Simulation summary

When cubic TiS2 (Fd-3m) (+3.38% shear strain between [001] and [110]) is calculated with r2SCAN meta-GGA, the average nearest-neighbor distance is 2.424 Å, the shortest Ti–X distance (X in the first shell) is 2.417 Å and the maximum first-shell bond length around titanium is 2.439 Å.